Relaxed structures from a DFT study of Mg on Si's site at the C core of the basal 30° Shockley partial in SiC (P63mc)

They can include metastable forms and reference structures, such as a clean host or a free molecule. Learned potentials proposed many of the starting structures, and made any amorphous part.

The defect in the dipole's cell (C448MgSi447, charge -2), relaxed in r2SCAN:
896
Lattice="19.1785 -20.1684 -0.681 18.2296 20.1684 0.7312 0 0 12.3107" pbc="T T T"
Si 17.131 0.306 0.033
Si 20.815 -2.199 0.135
C 15.392 -0.333 0.094
Mg 11.876 0.304 0.133
C 17.268 -17.957 0.191
Si 20.835 -17.332 0.193
C 20.884 -15.441 0.248
C 20.898 -5.354 0.244
Si 19.103 -4.728 0.232
C 19.054 -2.835 0.162
C 24.433 -2.8 0.186
Si 15.479 -2.215 0.199
Si 26.208 -2.137 0.197
C 15.551 -15.436 0.286
Si 19.113 -14.809 0.259
C 19.139 -12.914 0.291
C 24.497 -12.923 0.313
Si 15.584 -12.289 0.326
Si 20.925 -12.289 0.291
C 15.592 -10.407 0.327
C 20.931 -10.398 0.303
Si 17.368 -9.772 0.303
Si 22.714 -9.762 0.323
C 17.363 -7.882 0.286
C 22.706 -7.86 0.318
Si 15.581 -7.258 0.302
Si 20.918 -7.243 0.285
C 15.563 -5.38 0.276
Si 13.778 -4.746 0.316
Si 24.473 -4.696 0.279
C 13.74 -2.866 0.288
Si 10.246 -2.295 0.331
C 13.805 -12.907 0.366
C 10.257 -10.395 0.429
C 26.285 -10.397 0.384
Si 12.037 -9.774 0.378
Si 28.07 -9.766 0.449
C 12.034 -7.899 0.36
Si 10.254 -7.283 0.421
Si 26.285 -7.21 0.392
C 10.249 -5.421 0.426
C 26.281 -5.298 0.359
C 28.066 -7.851 0.476
Si 8.477 -4.788 0.503
Si 29.896 -4.698 0.543
C 8.474 -2.934 0.549
C 31.674 -5.348 0.596
C 29.94 -2.8 0.604
Si 5.003 -2.219 0.647
Si 8.672 0.234 0.551
C 3.219 -2.844 0.664
Si 31.754 -2.192 0.69
C 5.065 -0.325 0.744
C 31.88 -0.297 0.836
Si 3.324 0.313 0.775
Si 35.421 0.321 0.837
Si 30.142 0.344 0.91
C 3.421 2.205 0.87
Si 7.058 2.786 0.929
C 8.839 2.121 0.975
C 30.202 2.241 1.026
Si 33.739 2.845 0.961
C 7.083 4.693 0.99
Si 5.303 5.339 0.962
Si 7.109 7.865 1.039
Si 28.479 2.971 1.142
Si 10.697 5.301 1.111
Si 32.016 5.374 1.07
C 10.688 7.224 1.121
C 28.49 4.825 1.164
Si 26.709 5.42 1.241
C 26.708 7.295 1.233
Si 12.472 7.854 1.204
Si 28.487 7.904 1.174
C 12.465 9.76 1.214
Si 24.926 10.399 1.229
C 24.928 12.277 1.226
Si 12.473 12.924 1.247
C 24.999 2.252 1.315
Si 12.493 2.798 1.315
C 12.504 4.715 1.266
C 23.182 4.752 1.322
Si 16.07 5.344 1.323
Si 21.401 5.371 1.342
C 16.052 7.247 1.281
C 21.383 7.264 1.309
Si 17.825 7.874 1.303
Si 23.152 7.896 1.285
C 17.818 9.766 1.291
C 23.149 9.775 1.266
Si 14.249 10.39 1.26
Si 19.596 10.398 1.292
C 14.254 12.294 1.281
C 19.604 12.293 1.3
Si 17.829 12.915 1.308
Si 23.161 12.91 1.271
C 17.853 14.806 1.339
C 23.175 14.791 1.302
Si 16.082 15.439 1.338
Si 21.414 15.433 1.337
Si 25.073 0.352 1.437
C 14.325 2.182 1.415
C 19.707 2.215 1.427
Si 17.91 2.832 1.424
Si 23.221 2.864 1.371
C 17.864 4.725 1.356
C 16.132 17.334 1.399
Si 17.923 17.964 1.416
C 23.345 -0.298 1.527
Si 19.804 0.319 1.535
C 18 19.859 1.494
C 18.064 -0.323 1.577
Si 14.43 0.27 1.627
C 19.928 -17.959 1.718
Si 18.166 -17.329 1.738
C 16.396 -2.851 1.738
C 21.732 -2.823 1.696
Si 18.145 -2.21 1.689
Si 23.5 -2.182 1.69
C 18.213 -15.44 1.793
Si 16.446 -14.806 1.824
Si 21.793 -14.816 1.796
C 21.817 -12.916 1.828
Si 18.251 -12.291 1.835
Si 23.606 -12.294 1.85
C 18.26 -10.404 1.84
Si 20.038 -9.768 1.839
C 14.696 -7.886 1.85
C 20.031 -7.873 1.825
Si 18.247 -7.252 1.818
C 18.227 -5.367 1.783
C 23.582 -5.334 1.82
Si 16.438 -4.739 1.797
Si 21.781 -4.717 1.776
C 27.208 -2.72 1.816
Si 12.842 -2.237 1.85
C 16.47 -12.915 1.856
Si 12.923 -12.276 1.915
C 12.928 -10.402 1.909
C 23.609 -10.395 1.869
Si 14.702 -9.772 1.869
Si 25.393 -9.758 1.913
C 25.387 -7.845 1.92
Si 12.913 -7.263 1.887
Si 23.597 -7.229 1.861
C 12.897 -5.387 1.875
Si 11.115 -4.751 1.947
Si 27.191 -4.654 1.904
C 12.762 -0.433 1.883
Si 9.364 -9.775 1.977
C 9.362 -7.904 1.966
Si 7.59 -7.279 2.027
Si 28.966 -7.223 2.033
C 11.068 -2.844 1.957
C 7.596 -5.412 2.053
C 28.976 -5.316 2.051
Si 5.843 -4.749 2.107
Si 7.672 -2.263 2.114
Si 29.052 -2.16 2.144
Si 32.582 -4.722 2.159
C 5.873 -2.857 2.165
C 32.632 -2.824 2.227
Si 2.35 -2.208 2.214
C 7.826 -0.37 2.183
Si 34.432 -2.201 2.266
C 2.415 -0.313 2.291
Si 0.667 0.319 2.314
Si 6.036 0.285 2.269
Si 27.636 0.55 2.348
C 34.519 -0.306 2.365
Si 32.762 0.329 2.402
C 6.123 2.176 2.437
Si 4.348 2.818 2.425
C 29.275 -0.293 2.455
C 32.844 2.219 2.495
C 4.391 4.714 2.485
Si 9.786 2.713 2.601
Si 31.092 2.861 2.566
C 9.791 4.646 2.616
C 31.124 4.748 2.615
Si 8.004 5.306 2.551
C 8.006 7.225 2.581
Si 9.793 7.85 2.649
C 27.62 2.368 2.705
Si 29.369 5.418 2.695
C 29.376 7.293 2.705
C 9.786 9.761 2.678
Si 11.569 10.394 2.744
Si 25.851 2.917 2.825
C 25.827 4.79 2.798
Si 13.394 5.335 2.795
Si 24.052 5.396 2.845
C 13.378 7.243 2.762
C 18.721 7.255 2.848
C 24.043 7.28 2.821
Si 15.154 7.866 2.809
Si 20.492 7.883 2.845
Si 25.817 7.903 2.778
C 15.145 9.763 2.805
C 20.486 9.77 2.829
C 25.815 9.774 2.761
Si 16.926 10.394 2.828
Si 22.262 10.402 2.81
C 11.569 12.304 2.771
C 16.933 12.293 2.842
C 22.268 12.29 2.812
Si 15.153 12.915 2.83
Si 20.497 12.915 2.839
C 11.606 2.127 2.885
C 22.358 2.229 2.93
Si 15.224 2.812 2.937
C 15.19 4.713 2.864
C 20.527 4.735 2.892
Si 18.741 5.358 2.887
C 15.179 14.809 2.862
C 20.517 14.802 2.87
Si 18.751 15.436 2.887
C 18.794 17.33 2.944
C 26.056 -0.247 2.99
Si 22.446 0.335 3.046
C 17.038 2.204 2.974
Si 20.574 2.846 2.951
C 20.704 -0.312 3.094
Si 17.158 0.306 3.098
C 19.054 -2.836 3.242
Si 20.814 -2.199 3.215
C 15.437 -0.339 3.154
C 17.268 -17.957 3.268
Si 20.837 -17.334 3.269
C 20.886 -15.443 3.325
Si 19.113 -14.81 3.336
C 20.898 -5.355 3.323
Si 19.103 -4.729 3.31
C 24.45 -2.787 3.262
Si 15.493 -2.226 3.271
Si 26.236 -2.117 3.28
Si 11.834 0.225 3.316
C 15.551 -15.436 3.363
C 13.806 -12.907 3.443
C 19.14 -12.915 3.369
C 24.498 -12.923 3.39
Si 15.584 -12.289 3.402
Si 20.925 -12.29 3.368
C 15.593 -10.408 3.401
C 20.931 -10.399 3.38
Si 17.369 -9.774 3.38
Si 22.713 -9.763 3.401
C 12.034 -7.899 3.438
C 17.365 -7.885 3.363
C 22.706 -7.862 3.396
Si 15.584 -7.264 3.379
Si 20.917 -7.244 3.363
C 15.57 -5.389 3.352
C 26.283 -5.298 3.435
Si 13.788 -4.769 3.399
Si 24.479 -4.689 3.356
C 13.76 -2.906 3.366
C 10.256 -10.394 3.508
C 26.287 -10.401 3.46
Si 12.036 -9.775 3.454
Si 28.071 -9.767 3.527
Si 10.254 -7.286 3.489
Si 26.285 -7.21 3.468
C 10.249 -5.423 3.498
C 28.066 -7.852 3.553
Si 8.48 -4.79 3.587
Si 29.894 -4.699 3.626
C 8.476 -2.921 3.65
Si 10.24 -2.319 3.597
C 31.673 -5.349 3.674
C 3.219 -2.844 3.737
C 29.936 -2.802 3.694
Si 5.003 -2.22 3.717
Si 31.748 -2.187 3.774
C 5.08 -0.326 3.786
Si 3.332 0.312 3.83
Si 8.607 0.256 3.829
C 31.859 -0.293 3.933
Si 35.423 0.321 3.914
C 3.425 2.202 3.944
Si 30.102 0.352 4.006
Si 7.042 2.798 4.014
Si 33.739 2.845 4.038
Si 5.303 5.341 4.039
C 8.813 2.137 4.076
C 30.204 2.239 4.11
C 7.082 4.696 4.07
Si 32.017 5.374 4.147
Si 7.112 7.859 4.115
C 10.228 -0.512 4.168
Si 28.474 2.927 4.229
C 28.485 4.801 4.245
Si 10.701 5.292 4.187
C 10.691 7.215 4.196
C 12.504 4.689 4.324
Si 26.711 5.414 4.319
C 26.709 7.292 4.31
Si 12.473 7.854 4.281
Si 28.486 7.906 4.252
C 12.464 9.759 4.292
C 23.149 9.774 4.344
Si 14.248 10.39 4.338
Si 24.926 10.399 4.307
C 24.928 12.276 4.304
Si 12.472 12.924 4.325
Si 23.16 12.91 4.347
C 24.999 2.261 4.39
Si 12.531 2.785 4.41
Si 23.223 2.865 4.446
C 17.865 4.725 4.435
C 23.182 4.753 4.399
Si 16.072 5.343 4.401
Si 21.402 5.372 4.419
C 16.053 7.245 4.359
C 21.384 7.264 4.386
Si 17.826 7.873 4.38
Si 23.152 7.896 4.362
C 17.818 9.766 4.369
Si 19.596 10.398 4.37
C 14.253 12.293 4.359
C 19.604 12.292 4.378
Si 17.829 12.915 4.386
C 17.853 14.805 4.417
C 23.174 14.791 4.375
Si 16.083 15.438 4.416
Si 21.413 15.432 4.412
Si 25.113 0.369 4.498
C 14.357 2.187 4.491
C 19.706 2.215 4.506
Si 17.91 2.831 4.503
C 16.132 17.334 4.477
Si 17.924 17.964 4.494
C 23.367 -0.289 4.587
Si 19.802 0.318 4.618
C 18 19.859 4.572
C 18.059 -0.321 4.663
Si 14.542 0.286 4.67
C 19.931 -17.96 4.795
Si 18.167 -17.331 4.815
C 16.394 -2.849 4.821
C 21.738 -2.821 4.771
Si 18.146 -2.209 4.77
Si 23.506 -2.174 4.762
C 12.857 -0.372 4.803
C 18.214 -15.441 4.87
Si 16.446 -14.806 4.902
Si 21.791 -14.812 4.874
C 16.469 -12.915 4.933
C 21.816 -12.914 4.906
Si 18.251 -12.291 4.913
Si 23.607 -12.295 4.927
C 18.259 -10.404 4.919
C 23.609 -10.396 4.946
Si 14.707 -9.779 4.947
Si 20.038 -9.768 4.916
C 14.706 -7.9 4.928
C 20.031 -7.874 4.904
Si 18.246 -7.253 4.896
Si 23.598 -7.23 4.937
C 18.226 -5.368 4.862
C 23.584 -5.334 4.894
Si 16.437 -4.739 4.876
Si 21.784 -4.716 4.853
C 27.199 -2.73 4.897
Si 12.884 -2.264 4.898
Si 12.923 -12.275 4.992
C 12.928 -10.401 4.986
Si 25.394 -9.76 4.99
C 9.364 -7.895 5.044
C 25.388 -7.846 4.997
Si 12.928 -7.29 4.967
C 12.928 -5.432 4.956
Si 11.156 -4.838 5.023
Si 27.189 -4.657 4.982
C 11.171 -3.012 5.029
Si 9.366 -9.771 5.056
Si 7.589 -7.277 5.104
Si 28.965 -7.224 5.111
C 7.59 -5.408 5.13
C 28.974 -5.319 5.129
Si 5.832 -4.754 5.185
Si 32.584 -4.723 5.236
C 5.844 -2.87 5.242
Si 7.609 -2.251 5.198
Si 29.022 -2.148 5.223
C 32.637 -2.827 5.303
Si 2.356 -2.208 5.292
Si 34.434 -2.201 5.342
C 7.616 -0.358 5.287
C 2.434 -0.313 5.365
C 34.525 -0.306 5.439
Si 0.675 0.317 5.391
Si 5.933 0.302 5.361
C 29.162 -0.262 5.516
Si 32.773 0.33 5.47
C 6.1 2.189 5.519
Si 4.336 2.83 5.505
C 32.847 2.22 5.573
Si 31.096 2.863 5.64
C 4.387 4.721 5.562
Si 8.005 5.307 5.631
Si 9.804 2.734 5.679
C 9.796 4.654 5.695
C 31.126 4.749 5.692
C 8.007 7.224 5.66
Si 9.794 7.847 5.726
C 27.591 2.372 5.779
Si 29.371 5.42 5.764
C 13.374 7.232 5.835
C 29.377 7.294 5.779
C 9.786 9.759 5.755
C 25.816 9.776 5.838
Si 11.569 10.395 5.821
C 11.569 12.304 5.849
C 10.244 -0.517 5.905
Si 25.836 2.928 5.9
C 15.19 4.713 5.944
C 25.821 4.796 5.878
Si 13.389 5.321 5.874
Si 24.049 5.4 5.923
C 18.722 7.255 5.926
C 24.041 7.283 5.899
Si 15.152 7.863 5.885
Si 20.493 7.883 5.923
Si 25.817 7.904 5.855
C 15.144 9.76 5.882
C 20.486 9.77 5.907
Si 16.925 10.393 5.905
Si 22.263 10.403 5.888
C 16.932 12.292 5.919
C 22.268 12.291 5.89
Si 15.154 12.915 5.907
Si 20.497 12.916 5.917
C 15.179 14.808 5.939
C 20.518 14.803 5.948
C 25.949 -0.285 6.047
C 11.637 2.155 5.951
C 22.363 2.23 6.007
Si 15.229 2.816 6.027
Si 20.577 2.846 6.029
C 20.529 4.736 5.97
Si 18.743 5.358 5.965
Si 18.752 15.437 5.965
C 18.797 17.332 6.022
Si 22.461 0.335 6.114
Si 27.59 0.554 6.142
C 17.037 2.205 6.056
C 20.719 -0.312 6.167
Si 11.874 0.259 6.222
Si 17.149 0.307 6.19
C 17.267 -17.957 6.346
Si 20.835 -17.333 6.348
C 19.06 -2.836 6.318
C 24.434 -2.8 6.341
Si 20.82 -2.199 6.291
C 15.407 -0.334 6.25
C 15.551 -15.436 6.441
C 20.885 -15.442 6.402
Si 19.113 -14.81 6.414
C 19.14 -12.915 6.446
Si 20.925 -12.29 6.446
C 17.363 -7.883 6.442
Si 20.918 -7.244 6.44
C 15.565 -5.382 6.432
C 20.9 -5.354 6.399
Si 19.106 -4.729 6.388
Si 24.473 -4.696 6.434
C 13.748 -2.87 6.447
Si 15.493 -2.221 6.357
Si 26.208 -2.137 6.352
C 13.805 -12.907 6.521
C 24.5 -12.925 6.468
Si 15.584 -12.289 6.481
C 15.593 -10.408 6.482
C 20.932 -10.399 6.458
C 26.287 -10.4 6.537
Si 12.036 -9.777 6.534
Si 17.369 -9.773 6.459
Si 22.714 -9.762 6.478
C 12.032 -7.901 6.517
C 22.707 -7.861 6.473
Si 15.581 -7.261 6.458
Si 26.285 -7.21 6.546
C 26.281 -5.298 6.514
Si 13.781 -4.757 6.477
Si 10.257 -2.317 6.5
C 10.256 -10.396 6.585
Si 28.07 -9.767 6.604
C 28.066 -7.852 6.631
Si 10.253 -7.284 6.577
C 10.25 -5.417 6.583
Si 8.482 -4.782 6.655
Si 29.896 -4.698 6.698
C 8.487 -2.907 6.694
Si 8.668 0.246 6.742
C 31.674 -5.348 6.751
C 3.218 -2.844 6.82
C 29.94 -2.8 6.759
Si 5.002 -2.22 6.804
Si 31.754 -2.192 6.845
C 5.069 -0.326 6.896
Si 3.325 0.312 6.928
C 31.879 -0.297 6.992
Si 35.42 0.321 6.991
C 3.422 2.203 7.024
Si 30.142 0.344 7.066
C 8.845 2.117 7.137
Si 7.054 2.785 7.089
Si 33.739 2.845 7.116
C 7.088 4.687 7.147
Si 5.305 5.337 7.117
C 30.202 2.241 7.181
Si 32.016 5.373 7.225
Si 7.113 7.86 7.193
Si 28.479 2.971 7.298
C 28.49 4.825 7.319
Si 10.699 5.295 7.273
C 10.69 7.217 7.275
Si 28.487 7.903 7.329
C 12.498 4.69 7.406
Si 26.709 5.419 7.396
C 16.054 7.248 7.435
C 26.707 7.295 7.388
Si 12.473 7.856 7.356
Si 23.152 7.896 7.44
C 12.464 9.76 7.367
C 17.819 9.766 7.447
C 23.149 9.775 7.422
Si 14.248 10.39 7.415
Si 19.596 10.399 7.447
Si 24.927 10.4 7.385
C 14.253 12.294 7.436
C 24.928 12.279 7.382
Si 12.473 12.924 7.402
Si 23.16 12.91 7.427
C 24.999 2.252 7.471
Si 12.519 2.781 7.511
Si 23.222 2.864 7.527
C 17.867 4.726 7.511
C 23.182 4.752 7.478
Si 16.074 5.346 7.48
Si 21.402 5.371 7.498
C 21.384 7.264 7.464
Si 17.827 7.874 7.458
C 19.604 12.293 7.455
Si 17.829 12.915 7.463
C 17.853 14.805 7.494
C 23.174 14.791 7.457
Si 16.082 15.438 7.493
Si 21.413 15.432 7.492
Si 25.074 0.352 7.593
C 14.341 2.189 7.574
C 19.709 2.216 7.582
Si 17.914 2.834 7.582
C 16.131 17.334 7.554
Si 17.922 17.964 7.571
C 17.998 19.859 7.647
C 18.076 -0.322 7.729
C 23.347 -0.297 7.683
Si 19.812 0.32 7.689
Si 18.152 -2.21 7.844
Si 23.501 -2.181 7.846
C 12.657 -0.346 7.848
Si 14.448 0.29 7.762
C 19.927 -17.958 7.873
Si 18.166 -17.329 7.893
C 18.213 -15.44 7.948
C 18.229 -5.368 7.938
Si 21.782 -4.717 7.932
C 16.403 -2.851 7.892
C 21.734 -2.823 7.853
Si 16.445 -14.806 7.979
Si 21.792 -14.815 7.951
C 16.47 -12.915 8.011
C 21.816 -12.915 7.983
Si 18.251 -12.29 7.99
Si 23.606 -12.293 8.004
C 18.26 -10.404 7.996
C 23.609 -10.394 8.023
Si 14.702 -9.772 8.024
Si 20.038 -9.768 7.994
C 14.695 -7.886 8.005
C 20.032 -7.873 7.981
Si 12.911 -7.267 8.043
Si 18.247 -7.253 7.974
Si 23.597 -7.229 8.016
C 12.894 -5.391 8.027
C 23.583 -5.334 7.975
Si 16.441 -4.739 7.953
C 27.208 -2.72 7.972
Si 12.832 -2.227 7.981
Si 12.923 -12.276 8.071
C 12.927 -10.403 8.064
Si 9.364 -9.774 8.133
Si 25.393 -9.758 8.067
C 9.361 -7.903 8.121
C 25.387 -7.845 8.074
Si 11.116 -4.753 8.106
Si 27.191 -4.654 8.059
C 11.069 -2.835 8.113
Si 7.591 -7.274 8.181
Si 28.966 -7.223 8.188
C 7.598 -5.402 8.204
C 28.976 -5.315 8.206
Si 5.842 -4.747 8.262
Si 32.582 -4.722 8.315
C 5.874 -2.855 8.318
Si 7.67 -2.254 8.278
Si 29.052 -2.159 8.3
C 7.815 -0.363 8.341
C 32.632 -2.824 8.383
Si 2.348 -2.208 8.369
Si 34.432 -2.201 8.421
C 2.411 -0.313 8.442
Si 6.025 0.288 8.427
C 34.519 -0.306 8.52
Si 0.664 0.319 8.467
Si 27.636 0.55 8.504
C 29.275 -0.293 8.611
Si 32.762 0.329 8.557
C 6.12 2.178 8.594
Si 4.345 2.819 8.581
C 4.39 4.715 8.639
C 32.844 2.219 8.651
Si 31.092 2.861 8.722
Si 8.002 5.309 8.712
C 8.006 7.228 8.738
Si 9.789 2.723 8.776
C 9.789 4.653 8.775
C 31.124 4.748 8.77
Si 9.793 7.853 8.804
C 9.786 9.762 8.831
C 27.62 2.368 8.861
Si 13.394 5.342 8.944
Si 29.369 5.418 8.85
C 13.378 7.247 8.905
C 29.376 7.293 8.86
Si 25.817 7.903 8.933
C 25.815 9.774 8.916
Si 11.569 10.394 8.898
C 11.569 12.305 8.926
C 11.607 2.143 9.045
Si 25.851 2.917 8.981
C 15.191 4.717 9.017
C 20.527 4.736 9.048
C 25.827 4.79 8.954
Si 18.741 5.358 9.044
Si 24.052 5.396 9
C 18.721 7.255 9.004
C 24.043 7.28 8.977
Si 15.154 7.868 8.962
Si 20.492 7.883 9.001
C 15.146 9.764 8.96
C 20.486 9.77 8.985
Si 16.926 10.395 8.983
Si 22.262 10.403 8.966
C 16.933 12.293 8.997
C 22.268 12.29 8.968
Si 15.153 12.916 8.985
Si 20.497 12.915 8.995
C 15.179 14.809 9.017
C 20.516 14.802 9.025
Si 18.751 15.436 9.043
C 26.057 -0.247 9.146
C 17.04 2.207 9.128
C 22.358 2.23 9.085
Si 15.227 2.818 9.108
Si 20.574 2.846 9.108
C 18.793 17.33 9.099
Si 17.156 0.308 9.239
Si 22.446 0.335 9.203
C 15.434 -0.333 9.277
C 20.704 -0.311 9.25
C 17.268 -17.957 9.423
Si 20.835 -17.332 9.424
C 19.054 -2.835 9.398
C 24.45 -2.787 9.418
Si 15.487 -2.22 9.417
Si 20.814 -2.199 9.371
Si 26.236 -2.117 9.436
C 15.551 -15.436 9.518
C 20.884 -15.441 9.48
Si 19.113 -14.809 9.492
C 19.139 -12.914 9.524
C 24.495 -12.919 9.544
Si 20.925 -12.289 9.523
C 20.931 -10.398 9.535
Si 17.369 -9.773 9.536
C 17.364 -7.884 9.518
Si 15.583 -7.262 9.535
Si 20.917 -7.244 9.518
C 15.568 -5.386 9.505
C 20.898 -5.354 9.478
Si 13.785 -4.76 9.542
Si 19.103 -4.728 9.467
Si 24.479 -4.689 9.511
C 13.753 -2.893 9.49
Si 11.81 0.242 9.49
C 13.806 -12.907 9.598
Si 15.584 -12.289 9.557
C 15.593 -10.407 9.557
C 26.286 -10.396 9.614
Si 12.036 -9.775 9.61
Si 22.713 -9.763 9.556
C 12.033 -7.898 9.593
C 22.706 -7.862 9.551
Si 10.253 -7.284 9.645
Si 26.285 -7.21 9.623
C 26.283 -5.298 9.59
C 10.256 -10.393 9.663
Si 28.07 -9.765 9.681
C 28.067 -7.851 9.708
C 10.248 -5.421 9.651
Si 8.479 -4.785 9.746
C 31.673 -5.348 9.83
Si 29.894 -4.699 9.781
C 8.472 -2.917 9.807
C 29.936 -2.802 9.849
Si 10.231 -2.304 9.767
C 3.218 -2.844 9.891
Si 5.002 -2.218 9.875
Si 31.749 -2.187 9.93
C 5.061 -0.324 9.934
Si 3.321 0.313 9.982
Si 8.592 0.265 9.994
C 31.86 -0.293 10.088
Si 35.422 0.321 10.07
C 3.421 2.205 10.099
Si 30.102 0.352 10.161
C 8.805 2.15 10.234
Si 7.04 2.804 10.173
Si 33.739 2.845 10.193
C 7.074 4.704 10.225
Si 5.299 5.345 10.194
C 10.201 -0.513 10.33
C 30.204 2.239 10.265
Si 10.697 5.308 10.348
Si 32.018 5.374 10.303
C 10.688 7.228 10.35
Si 7.108 7.866 10.27
Si 28.474 2.927 10.385
C 28.485 4.801 10.401
Si 12.473 7.855 10.433
Si 28.486 7.906 10.407
C 12.465 9.761 10.446
C 24.999 2.261 10.545
C 12.508 4.728 10.46
Si 26.711 5.414 10.475
C 16.051 7.247 10.514
C 21.383 7.264 10.542
C 26.709 7.292 10.466
Si 17.825 7.874 10.536
Si 23.152 7.896 10.517
C 17.818 9.766 10.524
C 23.149 9.775 10.499
Si 14.249 10.391 10.493
Si 19.596 10.398 10.525
Si 24.927 10.4 10.461
C 14.254 12.294 10.514
C 19.604 12.292 10.533
C 24.929 12.279 10.457
Si 12.473 12.924 10.48
Si 17.829 12.915 10.541
Si 23.161 12.911 10.502
C 23.174 14.792 10.53
C 14.347 2.194 10.644
Si 12.51 2.824 10.586
Si 23.222 2.865 10.602
C 17.863 4.725 10.59
C 23.182 4.753 10.554
Si 16.068 5.344 10.559
Si 21.401 5.372 10.575
C 17.853 14.805 10.572
Si 16.083 15.438 10.571
Si 21.413 15.433 10.567
C 16.132 17.334 10.632
Si 17.923 17.964 10.649
C 23.366 -0.289 10.743
Si 25.113 0.369 10.653
C 19.704 2.215 10.662
Si 17.908 2.831 10.661
C 18 19.859 10.727
C 12.903 -0.423 10.788
C 18.046 -0.32 10.814
Si 14.517 0.28 10.804
Si 19.794 0.318 10.771
C 21.737 -2.82 10.927
Si 18.138 -2.208 10.923
Si 23.505 -2.174 10.918
C 19.93 -17.959 10.951
Si 18.167 -17.33 10.971
C 18.214 -15.44 11.026
Si 21.788 -14.81 11.029
C 18.224 -5.366 11.016
C 23.584 -5.334 11.05
Si 16.433 -4.735 11.03
Si 21.783 -4.716 11.009
C 16.385 -2.845 10.971
Si 12.873 -2.228 11.037
Si 16.445 -14.806 11.057
C 16.469 -12.914 11.089
C 21.814 -12.912 11.061
Si 12.924 -12.275 11.148
Si 18.251 -12.29 11.068
Si 23.605 -12.293 11.083
C 12.928 -10.401 11.142
C 18.259 -10.404 11.074
C 23.609 -10.394 11.102
Si 14.707 -9.777 11.102
Si 20.038 -9.768 11.072
Si 25.393 -9.757 11.146
C 14.706 -7.899 11.083
C 20.03 -7.873 11.059
Si 12.93 -7.284 11.121
Si 18.245 -7.252 11.051
Si 23.597 -7.229 11.092
C 12.93 -5.426 11.105
Si 27.189 -4.657 11.137
C 27.199 -2.73 11.053
Si 9.366 -9.77 11.211
C 9.365 -7.896 11.199
C 25.388 -7.844 11.152
Si 11.156 -4.83 11.178
C 11.172 -3.015 11.176
Si 7.589 -7.277 11.259
Si 28.965 -7.224 11.266
C 7.589 -5.412 11.283
C 28.974 -5.319 11.285
Si 5.834 -4.751 11.34
Si 32.584 -4.723 11.391
C 5.844 -2.868 11.396
Si 2.356 -2.208 11.447
Si 7.615 -2.238 11.366
Si 29.022 -2.148 11.379
C 7.569 -0.345 11.425
C 32.637 -2.827 11.458
Si 34.434 -2.201 11.497
C 2.433 -0.312 11.522
Si 0.674 0.318 11.547
Si 5.907 0.313 11.51
C 34.526 -0.306 11.595
Si 32.774 0.33 11.626
C 29.162 -0.262 11.671
C 6.09 2.199 11.673
C 32.847 2.22 11.728
Si 4.332 2.836 11.661
C 4.382 4.726 11.718
Si 9.812 2.775 11.84
Si 31.096 2.863 11.796
C 9.766 4.698 11.847
C 31.126 4.75 11.847
Si 7.995 5.328 11.786
C 7.997 7.241 11.815
C 27.591 2.372 11.934
Si 29.371 5.42 11.919
C 29.377 7.294 11.934
Si 9.79 7.853 11.882
C 9.785 9.763 11.91
C 10.114 -0.595 12.018
C 25.821 4.796 12.033
Si 13.386 5.33 12.029
C 13.374 7.241 11.991
Si 15.151 7.865 12.041
Si 25.817 7.904 12.01
C 15.145 9.763 12.038
C 25.816 9.776 11.993
Si 11.569 10.394 11.976
Si 22.263 10.403 12.043
C 11.569 12.304 12.004
C 22.269 12.291 12.045
C 11.592 2.359 12.078
Si 25.836 2.928 12.055
C 15.186 4.712 12.1
C 20.528 4.735 12.125
Si 18.741 5.358 12.121
Si 24.049 5.4 12.078
C 18.721 7.255 12.081
C 24.041 7.283 12.054
Si 20.492 7.883 12.078
C 20.486 9.77 12.062
Si 16.925 10.394 12.061
C 16.933 12.292 12.075
Si 15.154 12.915 12.063
Si 20.498 12.916 12.072
C 15.18 14.808 12.094
C 20.518 14.803 12.103
Si 18.752 15.437 12.12
C 25.949 -0.285 12.202
C 17.033 2.205 12.211
C 22.361 2.229 12.162
Si 15.217 2.808 12.181
Si 20.575 2.845 12.184
C 18.797 17.332 12.177
C 20.711 -0.312 12.322
Si 22.456 0.335 12.27
Si 27.59 0.554 12.297
